Relaxed structures from a DFT study of interstitial Zn at the Al core of the 30° Shockley partial in AlP (F-43m)

They can include metastable forms and reference structures, such as a clean host or a free molecule. Learned potentials proposed many of the starting structures, and made any amorphous part.

The defect in the dipole's cell (Al288P288Zn), relaxed in r2SCAN:
577
Lattice="20.7067 -18.9869 0.9243 19.6401 18.9869 -0.847 0 0 15.4947" pbc="T T T"
P 12.066 9.086 -0.368
Al 14.319 9.869 -0.25
Al 27.744 9.864 -0.304
P 16.6 5.923 -0.204
P 23.324 5.911 -0.177
Al 18.843 6.704 -0.174
Al 25.556 6.692 -0.23
P 18.816 9.074 -0.185
P 25.521 9.064 -0.231
Al 21.054 9.858 -0.181
P 14.344 12.246 -0.224
Al 23.286 13.016 -0.174
P 21.055 12.23 -0.144
Al 16.595 13.03 -0.15
P 16.658 15.402 -0.057
P 23.309 15.388 -0.099
Al 14.693 0.402 0.033
Al 18.908 16.207 -0.04
P 12.531 -0.445 0.124
Al 30.995 0.743 0.126
Al 25.95 -2.758 0.207
P 30.556 -3.463 0.336
Al 12.556 -2.821 0.27
Al 10.36 -6.082 0.448
Al 30.541 -5.861 0.445
P 10.396 -3.756 0.452
P 8.102 -6.765 0.571
Al 5.882 -2.794 0.682
Al 32.824 -2.72 0.774
P 5.933 -0.41 0.815
Al 3.775 0.429 0.922
P 39.802 -0.404 1.032
Al 37.579 0.396 1.103
P 32.986 -0.357 1.198
P 4.088 2.784 1.161
Al 6.363 3.555 1.223
P 6.421 5.927 1.322
Al 33.331 3.613 1.418
P 33.352 5.974 1.454
Al 8.681 6.691 1.495
Al 10.942 9.907 1.546
P 9.254 -0.593 1.611
P 11.029 2.715 1.604
P 31.121 2.863 1.584
P 13.214 5.92 1.642
Al 28.892 6.746 1.599
P 28.873 9.108 1.616
Al 13.269 3.548 1.716
Al 26.75 3.539 1.745
P 26.681 5.915 1.698
Al 15.464 6.707 1.719
P 15.448 9.08 1.697
Al 17.694 9.864 1.75
Al 24.405 9.852 1.712
P 24.398 12.223 1.745
P 29.115 -0.384 1.805
P 17.797 2.76 1.817
P 24.523 2.752 1.816
Al 20.035 3.545 1.827
P 19.967 5.914 1.769
Al 22.203 6.699 1.759
P 22.172 9.069 1.751
P 17.709 12.237 1.787
Al 19.949 13.028 1.802
Al 24.664 0.383 1.921
P 20.002 15.401 1.888
Al 22.238 16.205 1.864
P 15.72 -0.399 2.023
P 22.434 -0.406 1.957
Al 11.358 0.385 1.978
Al 17.943 0.394 1.974
P 18.085 -16.215 2.132
Al 20.32 -15.417 2.092
P 20.33 -3.559 2.097
Al 15.852 -2.769 2.129
Al 22.566 -2.772 2.098
P 20.391 -13.044 2.166
Al 22.632 -12.253 2.173
Al 15.939 -12.239 2.225
P 15.943 -9.871 2.249
P 22.658 -9.879 2.198
Al 18.174 -9.086 2.203
Al 24.903 -9.09 2.239
P 18.153 -6.716 2.185
P 24.9 -6.715 2.209
Al 20.388 -5.929 2.167
P 13.634 -3.573 2.228
P 27.113 -3.54 2.177
Al 29.357 -2.708 2.215
Al 13.676 -5.946 2.268
Al 27.146 -5.914 2.274
Al 9.225 -2.899 2.303
P 29.41 -9.906 2.375
Al 11.47 -9.115 2.378
P 11.455 -6.751 2.409
P 31.666 -6.687 2.416
Al 6.983 -5.981 2.517
Al 33.924 -5.922 2.623
P 6.999 -3.615 2.568
Al 7.244 0.397 2.623
P 33.972 -3.542 2.709
Zn 31.052 0.675 2.677
Al 36.244 -2.77 2.807
P 2.749 -0.406 2.869
Al 0.537 0.404 2.926
P 36.424 -0.4 3.009
P 7.544 2.719 3.143
Al 34.193 0.396 3.159
P 34.385 2.775 3.337
Al 32.24 6.736 3.414
Al 9.825 3.464 3.477
P 9.819 5.859 3.459
P 30.003 5.993 3.523
P 12.066 9.084 3.504
Al 30.051 3.632 3.573
Al 12.064 6.696 3.557
Al 25.559 6.704 3.636
P 25.528 9.076 3.638
Al 14.316 9.875 3.621
Al 27.753 9.88 3.561
P 14.336 12.254 3.645
P 27.865 2.75 3.681
P 14.405 2.754 3.69
Al 16.656 3.544 3.736
Al 23.395 3.544 3.742
P 16.594 5.914 3.669
P 23.328 5.915 3.692
Al 18.839 6.701 3.7
P 18.817 9.073 3.687
Al 21.057 9.862 3.692
P 21.067 12.236 3.727
Al 16.587 13.033 3.723
Al 23.302 13.028 3.697
Al 28.022 0.37 3.793
P 21.166 2.755 3.77
P 16.641 15.406 3.816
P 23.358 15.406 3.771
Al 18.89 16.205 3.834
P 19.088 -0.404 3.902
P 25.779 -0.401 3.88
Al 14.537 0.393 3.926
Al 21.307 0.387 3.879
P 21.432 -16.209 4.021
Al 23.679 -15.412 4.029
Al 19.205 -2.772 4.025
P 12.277 -0.41 4.043
Al 16.974 -15.422 4.088
P 17.039 -13.044 4.15
P 23.752 -13.04 4.112
Al 19.272 -12.252 4.111
P 19.291 -9.877 4.137
Al 21.53 -9.089 4.132
P 21.516 -6.717 4.111
Al 17.033 -5.934 4.124
Al 23.759 -5.93 4.132
P 16.98 -3.565 4.06
P 23.707 -3.56 4.055
Al 12.492 -2.776 4.149
Al 25.949 -2.76 4.083
Al 26.002 -12.253 4.174
P 26.036 -9.876 4.188
Al 14.827 -9.096 4.198
P 14.807 -6.728 4.188
P 28.301 -6.693 4.236
P 30.575 -3.45 4.227
P 12.602 -9.892 4.283
Al 28.287 -9.082 4.288
Al 10.307 -5.921 4.329
Al 30.547 -5.852 4.324
P 10.258 -3.513 4.34
P 8.095 -6.739 4.441
Al 5.958 -2.791 4.549
P 6.227 -0.414 4.64
Al 32.863 -2.747 4.669
Al 3.96 0.396 4.767
P 39.744 -0.406 4.908
Al 37.527 0.398 4.976
Al 31.13 0.651 5.049
P 4.12 2.766 5.024
P 33.209 -0.434 5.146
Al 6.382 3.543 5.079
P 6.429 5.919 5.184
Al 33.345 3.631 5.311
P 33.362 5.99 5.341
Al 8.685 6.69 5.361
Al 10.942 9.903 5.418
P 10.984 2.685 5.504
P 31.132 2.943 5.527
P 13.203 5.901 5.519
Al 28.883 6.757 5.468
P 28.869 9.118 5.483
Al 13.246 3.523 5.599
Al 26.727 3.552 5.602
P 19.968 5.914 5.64
P 26.672 5.925 5.566
Al 15.456 6.698 5.591
Al 22.203 6.698 5.628
P 15.445 9.073 5.566
P 22.171 9.068 5.623
Al 24.403 9.849 5.584
Al 17.692 9.861 5.62
P 24.393 12.218 5.622
P 17.801 2.759 5.686
P 24.506 2.756 5.683
Al 20.037 3.545 5.696
P 17.71 12.234 5.654
Al 19.951 13.027 5.671
P 20.007 15.401 5.749
Al 22.243 16.209 5.721
P 15.736 -0.406 5.832
P 22.41 -0.409 5.834
P 29.136 -0.375 5.784
Al 17.952 0.393 5.812
Al 24.631 0.386 5.793
P 18.08 -16.215 6.008
Al 20.315 -15.415 5.966
P 20.388 -13.042 6.041
Al 22.627 -12.246 6.048
Al 20.387 -5.929 6.043
P 20.327 -3.56 5.976
Al 15.852 -2.774 5.984
Al 22.562 -2.774 5.973
Al 15.947 -12.231 6.103
P 15.945 -9.863 6.13
P 22.657 -9.874 6.072
Al 18.177 -9.083 6.08
Al 24.902 -9.088 6.115
P 18.152 -6.713 6.065
P 24.9 -6.714 6.084
Al 13.679 -5.951 6.123
P 13.635 -3.581 6.059
P 27.116 -3.54 6.054
Al 29.363 -2.711 6.109
Al 11.235 0.375 6.063
P 29.41 -9.908 6.246
Al 11.469 -9.117 6.217
P 11.457 -6.755 6.212
Al 27.146 -5.914 6.15
P 31.667 -6.694 6.292
Al 6.977 -5.991 6.401
Al 9.197 -2.894 6.404
Al 33.927 -5.937 6.51
P 6.976 -3.629 6.481
P 33.976 -3.566 6.614
Al 36.244 -2.777 6.694
P 2.772 -0.398 6.671
Al 7.119 0.418 6.712
Al 0.551 0.403 6.752
P 36.456 -0.41 6.928
P 7.505 2.754 7.039
P 9.206 -0.584 7.082
Al 34.245 0.408 7.086
P 34.41 2.783 7.221
P 9.811 5.871 7.334
Al 32.231 6.762 7.291
Al 9.801 3.482 7.365
Al 29.991 3.672 7.43
P 29.988 6.027 7.403
Al 12.061 6.696 7.431
P 12.067 9.082 7.377
Al 27.742 9.87 7.434
P 27.816 2.787 7.55
P 16.6 5.923 7.541
Al 25.55 6.699 7.512
P 25.519 9.069 7.512
Al 14.32 9.864 7.496
P 14.348 12.238 7.522
Al 27.951 0.42 7.644
P 14.43 2.758 7.56
P 21.157 2.753 7.645
Al 23.387 3.544 7.617
Al 16.669 3.556 7.606
P 23.32 5.913 7.566
Al 18.843 6.703 7.572
P 18.816 9.073 7.56
Al 21.055 9.857 7.565
P 21.056 12.229 7.601
Al 16.597 13.026 7.597
Al 23.287 13.015 7.571
P 23.309 15.388 7.647
P 25.741 -0.399 7.743
P 16.663 15.398 7.688
Al 18.912 16.205 7.707
P 19.046 -0.402 7.779
Al 14.694 0.403 7.779
Al 21.274 0.384 7.753
P 21.44 -16.211 7.886
Al 23.687 -15.415 7.889
P 16.96 -3.557 7.935
P 23.704 -3.561 7.928
Al 19.19 -2.769 7.899
P 12.532 -0.445 7.87
Al 16.99 -15.416 7.968
P 17.046 -13.04 8.027
P 23.754 -13.043 7.977
Al 26.007 -12.265 8.041
Al 19.277 -12.25 7.988
P 19.294 -9.877 8.012
Al 21.531 -9.089 8.007
P 21.517 -6.718 7.985
Al 17.022 -5.928 7.999
Al 23.758 -5.931 8.006
Al 12.556 -2.82 8.017
Al 25.944 -2.759 7.955
P 26.036 -9.886 8.06
Al 14.817 -9.085 8.073
P 14.791 -6.714 8.065
P 28.295 -6.704 8.111
P 30.565 -3.477 8.107
P 12.583 -9.857 8.16
Al 28.285 -9.092 8.161
Al 10.36 -6.081 8.194
Al 30.543 -5.87 8.2
P 10.396 -3.755 8.199
P 8.101 -6.761 8.314
Al 5.883 -2.795 8.428
Al 32.834 -2.721 8.542
P 5.933 -0.411 8.561
Al 3.775 0.428 8.668
P 39.82 -0.408 8.779
Al 37.601 0.394 8.849
P 33.004 -0.368 8.943
P 4.088 2.783 8.908
Al 6.363 3.553 8.97
P 6.42 5.925 9.069
Al 33.313 3.615 9.169
P 33.351 5.978 9.206
Al 8.681 6.687 9.242
P 31.089 2.919 9.316
Al 28.87 6.782 9.348
Al 10.943 9.896 9.293
P 9.254 -0.593 9.358
P 11.029 2.715 9.351
P 13.215 5.918 9.389
P 26.666 5.932 9.446
P 15.45 9.076 9.444
P 28.864 9.137 9.362
Al 13.27 3.547 9.463
Al 26.719 3.558 9.498
P 19.967 5.914 9.517
Al 15.465 6.705 9.467
Al 22.203 6.699 9.506
P 22.172 9.07 9.498
Al 17.696 9.861 9.497
Al 24.405 9.853 9.46
P 17.712 12.234 9.533
P 24.398 12.224 9.492
Al 19.951 13.025 9.55
P 29.012 -0.418 9.561
P 17.797 2.76 9.565
P 24.499 2.76 9.562
Al 20.034 3.544 9.575
P 20.005 15.398 9.635
Al 22.241 16.203 9.612
P 22.394 -0.411 9.698
Al 11.359 0.385 9.725
Al 17.944 0.394 9.72
Al 24.607 0.391 9.662
Al 20.329 -15.417 9.841
P 20.322 -3.563 9.844
Al 22.556 -2.776 9.844
P 15.721 -0.399 9.77
P 18.1 -16.217 9.883
P 20.393 -13.044 9.915
Al 22.633 -12.255 9.921
P 22.656 -9.882 9.946
P 18.15 -6.717 9.932
Al 20.384 -5.931 9.914
P 27.093 -3.557 9.929
Al 15.852 -2.768 9.876
Al 15.938 -12.238 9.974
P 15.942 -9.869 9.997
Al 18.173 -9.086 9.951
Al 24.9 -9.095 9.987
P 24.892 -6.723 9.957
Al 13.676 -5.943 10.015
Al 27.137 -5.927 10.024
P 13.634 -3.571 9.976
Al 9.225 -2.899 10.05
Al 29.332 -2.729 9.967
Al 31.064 0.648 9.952
P 29.409 -9.911 10.123
Al 11.468 -9.107 10.126
P 11.455 -6.744 10.156
P 31.671 -6.703 10.164
Al 6.983 -5.981 10.263
P 6.999 -3.615 10.315
Al 33.93 -5.939 10.372
Al 7.243 0.396 10.371
P 33.985 -3.566 10.46
Al 36.253 -2.782 10.554
P 2.755 -0.408 10.618
Al 0.545 0.403 10.675
P 36.462 -0.414 10.756
Al 34.235 0.36 10.865
P 7.543 2.717 10.891
P 34.392 2.752 11.068
Al 9.825 3.463 11.225
P 9.819 5.857 11.207
Al 32.234 6.743 11.161
Al 30.017 3.699 11.255
P 29.982 6.045 11.269
Al 12.064 6.692 11.305
P 12.067 9.079 11.253
Al 27.75 9.888 11.316
P 14.406 2.754 11.439
P 27.845 2.755 11.412
P 16.595 5.914 11.418
P 23.325 5.917 11.443
Al 18.84 6.699 11.449
Al 25.554 6.711 11.39
P 18.818 9.072 11.436
P 25.525 9.082 11.389
Al 14.318 9.868 11.37
Al 21.058 9.86 11.441
P 14.34 12.244 11.396
Al 23.303 13.027 11.446
Al 27.902 0.359 11.479
P 21.162 2.755 11.522
Al 16.657 3.543 11.486
Al 23.389 3.546 11.498
P 21.068 12.235 11.476
Al 16.59 13.026 11.471
P 23.359 15.405 11.52
P 25.691 -0.409 11.618
Al 21.299 0.388 11.635
P 16.647 15.398 11.564
Al 18.894 16.202 11.582
P 19.082 -0.405 11.653
Al 14.539 0.393 11.675
P 21.436 -16.211 11.772
Al 16.973 -15.426 11.829
Al 23.681 -15.413 11.778
P 16.978 -3.565 11.808
P 23.692 -3.568 11.802
Al 19.203 -2.773 11.774
Al 25.931 -2.764 11.83
P 12.278 -0.409 11.791
P 17.039 -13.048 11.896
P 23.752 -13.042 11.861
Al 19.271 -12.255 11.858
Al 26.002 -12.256 11.922
P 19.288 -9.88 11.885
P 26.035 -9.879 11.936
Al 14.826 -9.093 11.945
Al 21.526 -9.093 11.879
P 14.806 -6.726 11.935
P 21.509 -6.721 11.858
Al 17.033 -5.934 11.872
Al 23.751 -5.936 11.88
Al 12.492 -2.775 11.897
P 12.601 -9.886 12.031
Al 28.286 -9.088 12.036
P 28.298 -6.701 11.983
P 30.578 -3.473 11.958
Al 10.307 -5.919 12.078
Al 30.547 -5.868 12.066
P 10.258 -3.51 12.088
P 8.094 -6.733 12.192
Al 5.958 -2.793 12.298
Al 32.864 -2.75 12.4
P 6.228 -0.416 12.389
Al 3.962 0.395 12.518
Al 31.091 0.639 12.559
P 39.754 -0.409 12.657
Al 37.54 0.396 12.723
P 33.177 -0.428 12.837
P 4.12 2.765 12.774
Al 6.383 3.542 12.828
P 6.429 5.918 12.932
Al 33.326 3.612 13.019
P 33.357 5.976 13.08
Al 8.685 6.689 13.109
P 31.107 2.926 13.161
Al 28.88 6.764 13.229
P 28.867 9.123 13.239
Al 10.942 9.901 13.166
P 10.984 2.685 13.252
Al 13.246 3.523 13.347
Al 26.733 3.549 13.347
P 13.203 5.901 13.268
P 26.672 5.924 13.317
Al 15.456 6.697 13.341
P 15.445 9.072 13.317
Al 24.404 9.849 13.337
P 29.089 -0.41 13.373
P 17.802 2.759 13.437
P 24.51 2.756 13.437
Al 20.039 3.544 13.45
P 19.968 5.913 13.391
Al 22.204 6.697 13.381
P 22.171 9.067 13.374
Al 17.692 9.86 13.37
P 17.711 12.233 13.405
P 24.393 12.218 13.373
Al 19.951 13.027 13.42
P 20.007 15.401 13.5
Al 22.243 16.209 13.47
P 15.738 -0.406 13.582
P 22.403 -0.41 13.592
Al 17.954 0.393 13.566
Al 24.621 0.387 13.561
Al 20.313 -15.416 13.714
P 20.324 -3.562 13.725
Al 15.852 -2.774 13.733
Al 22.559 -2.775 13.724
P 18.078 -16.217 13.753
P 20.386 -13.044 13.788
Al 15.94 -12.237 13.847
Al 22.626 -12.249 13.795
P 22.654 -9.877 13.819
Al 18.174 -9.086 13.827
P 18.15 -6.716 13.813
P 24.895 -6.718 13.83
Al 20.385 -5.931 13.791
P 13.635 -3.581 13.808
P 27.102 -3.55 13.795
Al 29.342 -2.721 13.809
Al 11.236 0.375 13.811
P 15.943 -9.868 13.876
Al 24.9 -9.091 13.862
Al 13.679 -5.951 13.872
Al 27.141 -5.921 13.895
P 29.41 -9.91 13.994
Al 11.469 -9.116 13.966
P 11.457 -6.754 13.961
P 31.668 -6.696 14.038
Al 6.978 -5.991 14.154
P 6.976 -3.63 14.231
Al 9.197 -2.894 14.152
Al 33.927 -5.937 14.254
P 33.976 -3.564 14.351
Al 36.245 -2.781 14.437
P 2.77 -0.398 14.421
Al 0.55 0.403 14.505
Al 7.119 0.418 14.461
P 36.45 -0.414 14.664
P 9.206 -0.584 14.83
Al 34.234 0.389 14.794
P 7.505 2.754 14.788
P 34.386 2.77 14.947
Al 32.234 6.755 15.03
Al 9.802 3.483 15.113
Al 30.03 3.62 15.144
P 9.811 5.872 15.082
P 30.004 5.99 15.142
Al 12.061 6.699 15.179
Al 28.024 0.404 15.333
P 14.43 2.758 15.309
P 27.843 2.769 15.283
P 21.165 2.753 15.397
Al 23.397 3.541 15.372
Al 16.668 3.556 15.355
P 19.054 -0.401 15.533
P 25.789 -0.397 15.484
Al 21.284 0.384 15.515
P 21.437 -16.211 15.636
Al 23.685 -15.415 15.638
Al 19.192 -2.769 15.649
Al 16.973 -15.423 15.707
P 23.754 -13.043 15.725
Al 19.272 -12.253 15.734
P 21.518 -6.718 15.733
Al 17.023 -5.929 15.747
P 16.962 -3.557 15.684
P 23.709 -3.559 15.675
P 17.04 -13.046 15.771
Al 26.006 -12.264 15.789
P 19.293 -9.879 15.759
P 26.036 -9.885 15.807
Al 14.817 -9.087 15.819
Al 21.53 -9.09 15.755
P 14.791 -6.717 15.812
Al 23.76 -5.929 15.754
P 12.584 -9.863 15.905
Al 28.286 -9.089 15.908
P 28.296 -6.701 15.855
